Computed values

GLLB-SC run on Ca₂CdPSb [Cmc2₁] finished: computed min. direct gap = 1.524 eV
HSE06 hybrid DFT run on CuAu-type CuInS₂, +1% uniaxial strain along [110] finished: computed min. direct gap = 1.225 eV, median energy of optical transitions = 6.443 eV, strain energy = 0.260 meV atom⁻¹, uniaxial normal stress (compression negative) = 0.450 GPa; vs measured: unstrained CuInS2 (I-42d): band gap 1.53 eV (bulk)
r²SCAN+D3(BJ) run on C₁₃H₁₂N₂O₂ [P-1], at 2 GPa finished: computed min. direct gap = 2.445 eV
HSE06+D3(BJ) run on C₄H₁₀N₂S₄ [P2₁/c], +1.5% shear strain between [010] and [001] finished: computed min. direct gap = 1.618 eV, direction-averaged hole mass mh (harmonic mean) = 1.308 m₀
r²SCANh run on barium indium oxide (Ba₃In₂O₆) [I4/mmm] finished: computed min. direct gap = 2.649 eV, median energy of optical transitions = 9.000 eV
r²SCANh run on Pb2ZnS2Se [Cmc21] finished: computed min. direct gap = 2.318 eV
HSE06 hybrid DFT run on ZnInGaSe₃Te [P1] finished: computed min. direct gap = 1.955 eV, direction-averaged hole mass mh (harmonic mean) = 0.341 m₀
HSE06 hybrid DFT run on Li₄Ba₂SrCaP₄ [C2/m], +1.5% uniaxial strain along [100], other dimensions held finished: computed min. direct gap = 1.682 eV, strain energy = 1.065 meV atom⁻¹, uniaxial normal stress (compression negative) = 1.104 GPa
LC-ωPBE run on Ga₂Al₂PAs₃ [P3m1], +2% uniaxial strain along [0001] finished: computed min. direct gap = 6.728 eV, strain energy = 4.530 meV atom⁻¹, uniaxial normal stress (compression negative) = 3.539 GPa
DD-RSH-CAM run on C₆H₈N₂O₂ [P2₁/c], at 4 GPa finished: computed min. direct gap = 4.418 eV
HSE06 hybrid DFT run on α-Ga₂O₃, +2.4% biaxial strain in the (10-10) plane finished: computed min. direct gap = 4.392 eV, direction-averaged hole mass mh (harmonic mean) = 1.156 m₀, strain energy = 12.77 meV atom⁻¹, mean in-plane stress σ∥ (positive = tensile) = 8.800 GPa; vs measured: unstrained Ga2O3 (α (corundum), R-3c): smallest direct gap 5.3 eV
r²SCAN0 run on scandium indium aluminum nitride (Sc₂InAlN₄) [P4mm] finished: computed min. direct gap = 2.463 eV
r2SCAN meta-GGA run on ZnSnGePAs [P1], -1% biaxial strain in the (001) plane (remark: doubtful: the gap is so narrow that the bands may be crossed or inverted) finished: computed min. direct gap = 0.454 eV
PBEsol+D3(BJ) run on SrAgTeBr [P4/nmm] finished: computed min. direct gap = 1.258 eV
GLLB-SC run on C₄Cl₄S₃ [P-1] finished: computed min. direct gap = 3.394 eV
rSCAN run on Cs₂CdClI₃ [Immm] finished: computed min. direct gap = 2.507 eV
HSE06@PBE run on ordered Cd₀.₅Zn₀.₅S [P-4m2], +1.6% biaxial strain in the (110) plane, other dimensions held finished: computed min. direct gap = 2.348 eV
HSE06 hybrid DFT run on lead cadmium telluride (Pb₃CdTe₄) [R-3m], +1.2% biaxial strain in the (0001) plane finished: computed min. direct gap = 1.166 eV, direction-averaged hole mass mh (harmonic mean) = 0.244 m₀, strain energy = 1.828 meV atom⁻¹, mean in-plane stress σ∥ (positive = tensile) = 0.746 GPa
HSE06 hybrid DFT run on Cu2TiSeTe2 [Cmc21] finished: computed min. direct gap = 0.540 eV
r2SCAN meta-GGA run on Sb₄S₃Se₂Te [P3m1] finished: computed min. direct gap = 0.617 eV
GLLB-SC run on AlGaTe2 [Cm], +3% biaxial strain in the (001) plane, other dimensions held finished: computed min. direct gap = 1.358 eV
TM run on AlAsSe [P21/m] finished: computed min. direct gap = 1.188 eV
DFT-LDA run on C₈H₁₀N₂O₆ [P1], +2.4% uniaxial strain along [100], other dimensions held finished: computed min. direct gap = 2.654 eV
r2SCAN meta-GGA run on LaAlTeSe [Pm] finished: computed min. direct gap = 0.984 eV